Computed values

## Ti3NbO8 [P2/m], (10-2) surface, ending in O over O and Ti3NbO4
r²SCAN+U results
outer atoms move out from slab middle (O): -0.01 Å